{"formula": "Al(CH3)3/Al3Ta(110) (Al termination, N(CH3)2 precoverage 3.6 nm⁻²)", "case": "simulation cell of 1.4 nm² in the surface plane", "xc": "rev-vdW-DF2", "remark": "it may split as it lands", "Al-C bond length within the adsorbate [Å]": 1.97}
{"formula": "Al(N(CH3)2)Cp adsorbed on Al-terminated Ni2Al3(10-11)", "xc": "rev-vdW-DF2", "Al-C bond length within the adsorbate [Å]": 2.00}